Simulation summary

CInRh3 (Pm-3m, cubic) was studied in DFT (r2SCAN), where its nearest neighbours (Rh–C) equals 2.04 Å and its nearest neighbours (Rh–In) equals 2.89 Å.

C20H8Cl2N4O4 (P21/c, monoclinic) was studied in r2SCAN+rVV10 shifted to the HSE06 gap, where its refractive index at long wavelengths equals 1.94, its electronic permittivity equals 3.74, its refractive index at 589 nm equals 2.02, its birefringence at long wavelengths equals 0.543, its birefringence at 589 nm equals 0.637 and its Abbe number equals 13.

Within DFT (r2SCAN), MgPt3Sn4Sr2 (P-4m2, tetragonal) is found to have a mean Bader basin volume (Sr) of 19.6 Å³, a mean Bader basin volume (Mg) of 7.1 Å³, a mean Bader basin volume (Pt) of 29.3 Å³ and a mean Bader basin volume (Sn) of 25.9 Å³.

PbGa2S4 (Fddd) was studied in r2SCAN shifted to the HSE06 gap with spin–orbit coupling, where its refractive index at long wavelengths equals 2.60, its electronic permittivity equals 6.77, its refractive index at 589 nm equals 2.82, its birefringence at long wavelengths equals 0.080, its birefringence at 589 nm equals 0.126 and its Abbe number equals 8.7.

Cr8InTa3 (P3m1, trigonal) was studied in DFT (r2SCAN), where its interband ε2 (3 eV) equals 24 and its interband ε2 (5 eV) equals 11.

InMg (Cm, monoclinic) was studied in DFT (r2SCAN), where its nearest neighbours (Mg–In) equals 3.03 Å.

Ga8Ni6Si (R-3, rhombohedral) was studied in DFT (r2SCAN), where its electrons per atom (filled shells, Ni 3d) equals 8.9, its band centre from the Fermi level (filled shells, Ni 3d) equals -2.48 eV, its electrons per atom (filled shells, Ga 4s) equals 1.1, its band centre from the Fermi level (filled shells, Ga 4s) equals -7.38 eV, its electrons per atom (filled shells, Ga 4p) equals 2.3 and its band centre from the Fermi level (filled shells, Ga 4p) equals -4.37 eV.

Al10CaRh2 (Cmcm, orthorhombic) was studied in DFT (r2SCAN), where its mean Bader basin volume (Ca) equals 13.3 Å³, its mean Bader basin volume (Rh) equals 34.9 Å³ and its mean Bader basin volume (Al) equals 12.7 Å³.

AlCa2Mg (P4/mmm, tetragonal) was studied in DFT (r2SCAN), where its mean Bader basin volume (Ca) equals 16.6 Å³, its mean Bader basin volume (Mg) equals 38.0 Å³ and its mean Bader basin volume (Al) equals 41.8 Å³.

AuLaZn (Pnma, orthorhombic) was studied in DFT (r2SCAN), where its states at the Fermi level per eV per atom of its element (La 5d) equals 0.79, its states at the Fermi level per eV per atom of its element (La 4f) equals 0.11, its states at the Fermi level per eV per atom of its element (Au 5d) equals 0.048 and its states at the Fermi level per eV per atom of its element (Zn 3d) equals 0.005.

Within DFT (r2SCAN), GaNiSc (Pnma, orthorhombic) is found to have a field gradient Vzz (Sc) of -1.35 ×10²¹ V/m², a field gradient's asymmetry (Sc) of 0.96, a quadrupole coupling size (Sc) of 7.19 MHz, a highest NQR line (Sc) of 1.39 MHz, a field gradient Vzz (Ni) of 4.68 ×10²¹ V/m² and a field gradient's asymmetry (Ni) of 0.66.

Within DFT (r2SCAN), Bi2TiO5 (Cmc21) is found to have a field gradient Vzz (Bi) of -49.9 ×10²¹ V/m², a field gradient's asymmetry (Bi) of 0.51, a quadrupole coupling size (Bi) of 509 MHz, a highest NQR line (Bi) of 83.0 MHz, a field gradient Vzz (Ti) of 3.74 ×10²¹ V/m² and a field gradient's asymmetry (Ti) of 0.60.

Within DFT (r2SCAN), CoSnTh (P-62m, hexagonal) is found to have an elastic constant (C11) of 171 GPa, an elastic constant (C12) of 70.4 GPa, an elastic constant (C13) of 98.3 GPa, an elastic constant (C33) of 188 GPa and an elastic constant (C44) of 63.9 GPa.

Within r2SCAN+rVV10, C14H14AgN5O2 (P2/c, monoclinic) is found to have an electron mass (at 17° from a) of 2.4 m_e and an electron mass (at 17° from the normal to the ab plane) of 8.3 m_e.

Within DFT (r2SCAN), CuNiZn (C2/c, monoclinic) is found to have a width of hyperbolic range of 0.00 eV and a mean interband ε2 from 800 to 2500 nm of 25.

Within r2SCAN+U, Na6Ni3MnSb2O12 (P2) is found to have an electron effective mass of 0.40 electron masses.

H3NaO6Se2 (P21/c, monoclinic) was studied in DFT (r2SCAN), where its electrons per atom (filled shells, H 1s) equals 0.4, its band centre from the valence band top (filled shells, H 1s) equals -6.85 eV, its electrons per atom (filled shells, Se 4p) equals 2.2, its band centre from the valence band top (filled shells, Se 4p) equals -4.58 eV, its electrons per atom (filled shells, O 2p) equals 4.9 and its band centre from the valence band top (filled shells, O 2p) equals -2.70 eV.

Within DFT (r2SCAN), Ni3Sn4Y2Zn (P-4m2, tetragonal) is found to have a volume of 20 Å³ per atom.

Cl6RbSrU (P-31c, trigonal) was studied in r2SCAN+U, where its energy above hull equals 51 meV/atom and its density equals 3.13 g/cm³.

The 193Ir Mössbauer spectrum of MgIrSb (F-43m) was studied in DFT (r2SCAN), where its isomer shift against Ir metal (Ir) equals 0.20 mm/s and its quadrupole splitting (Ir) equals 0.00 mm/s.

Within DFT (r2SCAN), MgRh2Sc2 (Immm, orthorhombic) is found to have a permittivity at 633 nm (ε1) of 4.0 and a permittivity at 633 nm (ε2) of 19.

Within r2SCAN+rVV10, C8H6ClN3O2S4 (P-1, triclinic) is found to have a mean Bader charge (C) of 0.41 e, a mean Bader charge (H) of 0.09 e, a mean Bader charge (O) of -1.25 e, a mean Bader charge (N) of -1.27 e, a mean Bader charge (S) of 0.66 e and a mean Bader charge (Cl) of -0.14 e.

Ag3In3Zr2 (Pmmm, orthorhombic) was studied in DFT (r2SCAN), where its absorption of a small sphere in water (400 to 700 nm) equals 15 μm²/μm³ and its absorption of a small sphere in water (700 to 1350 nm) equals 8.2 μm²/μm³.

Cs2PrS4Sm (P2/m, monoclinic) was studied in r2SCAN+rVV10 (remark: 4f levels left out), where its calculated band gap equals 2.4 eV.

Within DFT (r2SCAN), IrK2O7Pr2 (R-3c, rhombohedral) is found to have a mean Bader charge (K) of 0.85 e, a mean Bader charge (Pr) of 2.20 e, a mean Bader charge (Ir) of 2.22 e and a mean Bader charge (O) of -1.19 e.

As3CaF15 (P212121, orthorhombic) was studied in DFT (r2SCAN), where its mean Bader basin volume (Ca) equals 11.6 Å³, its mean Bader basin volume (As) equals 9.0 Å³ and its mean Bader basin volume (F) equals 14.9 Å³.

C3H9BF3P (P21/m, monoclinic) was studied in r2SCAN+rVV10, where its distance to the next valence band equals 0.00 eV.

Cr2GeVTe6 (R3) was studied in r2SCAN+rVV10, where its mean Bader charge (Cr) equals 0.99 e, its mean Bader charge (Ge) equals 0.48 e, its mean Bader charge (V) equals 1.16 e and its mean Bader charge (Te) equals -0.60 e.

Within DFT (r2SCAN), KLaMo2O8 (P-3m1) is found to have a formation energy of -2.6 eV per atom.

Within DFT (r2SCAN), Al4Pd2Y (Pnma, orthorhombic) is found to have a wavelength (dip in reflectance) of 480 nm and a reflectance (dip in reflectance) of 44 %.

Bi4In5Sn2 (P2/m, monoclinic) was studied in r2SCAN+rVV10, where its plasma frequency equals 4.88 eV, its rms Fermi velocity equals 8.50 ×10⁵ m/s, its resistivity times mean free path equals 19.6 ×10⁻¹⁶ Ω m², its lowest plasma frequency equals 3.45 eV, its highest plasma frequency equals 5.97 eV and its resistivity times mean free path along best axis equals 13.2 ×10⁻¹⁶ Ω m².

Within DFT (r2SCAN), BiFeSe (Pbca) is found to have a states at Fermi level with spin-orbit coupling of 0.44 per eV per atom.